DFT results

Formula  Symmetry  Case  observed  Functional  Result
Bi2Te3 (dibismuth tritelluride)  R-3m  -0.8% equibiaxial strain in (0001)  unstrained Bi2Te3 (tetradymite, R-3m): density = 7.73 g/cm³; unstrained Bi2Te3 (trigonal, R-3m): a = 4.38 Å  PBE+D3(BJ)  lattice parameter a 4.358 Å; unit-cell parameter c 30.49 Å; mass density 7.954 g cm⁻³; avg. NN distance rNN 3.098 Å; shortest Te–neighbor distance in the first coordination shell 3.063 Å; d_max from Te to its first coordination shell 3.236 Å
Co3SnP4O16  Pm  -  -  PBE+U  lattice parameter a 4.913 Å; b lattice parameter 5.959 Å; unit-cell parameter c 9.838 Å; interaxial angle β in the conventional cell 90.30 deg
perovskite potassium trifluoromagnesate  Pm-3m  -  a = 4.01 Å (E2_1 (perovskite type)), density = 3.188 g/cm³ (cubic perovskite, 293 K, X-ray density)  GGA-PBEsol  lattice parameter a 3.986 Å; mass density 3.158 g cm⁻³; avg. NN distance rNN 2.158 Å; shortest Mg–neighbor distance in the first coordination shell 1.993 Å; d_max from Mg to its first coordination shell 1.993 Å
KScPBr  R3m  -  -  GGA-PBE  lattice parameter a 4.030 Å; unit-cell parameter c 23.16 Å; mass density 2.980 g cm⁻³; avg. NN distance rNN 2.851 Å
MgSnN2  P3m1  -  -  GGA-PBE  lattice parameter a 3.453 Å; unit-cell parameter c 5.596 Å; mass density 4.916 g cm⁻³; avg. NN distance rNN 2.065 Å; shortest N–neighbor distance in the first coordination shell 2.012 Å; d_max from N to its first coordination shell 2.162 Å
Ga2Pb  Fd-3m  -  -  GGA-PBE  lattice parameter a 8.266 Å; mass density 8.154 g cm⁻³; avg. NN distance rNN 3.091 Å
NaGdO2  I41/amd  +1% biaxial strain in the (001) plane  unstrained NaGdO2 (tetragonal α-LiFeO2 structure, I41/amd): a = 4.66, c = 10.52 Å  GGA-PBE  lattice parameter a 4.724 Å; unit-cell parameter c 10.49 Å; mass density 6.019 g cm⁻³; avg. NN distance rNN 2.339 Å; shortest O–neighbor distance in the first coordination shell 2.326 Å; d_max from O to its first coordination shell 2.381 Å
MnFeGe2  P6/mmm  -  -  DFT-LDA  lattice parameter a 4.896 Å; unit-cell parameter c 7.877 Å; mass density 7.800 g cm⁻³; avg. NN distance rNN 2.426 Å; shortest Ge–neighbor distance in the first coordination shell 2.419 Å; d_max from Ge to its first coordination shell 2.448 Å